{"compound": "tetragonal H4Lu2S2Sr", "space_group": "I4/mmm", "method": "PBEsol+D3(BJ)+SOC", "lowest Γ-point phonon frequency excluding acoustic modes (imaginary reported as negative) [1/cm]": 73.41}